Calculated properties

## Zn4CdS2Se3 [R3m]
PET-OMat-S (machine-learned potential) results
bulk elastic modulus: 57 GPa

## Hg2BeMgTe4 [P3m1]
PET-MAD-S 1.6 (machine-learned potential) results
bulk elastic modulus: 41 GPa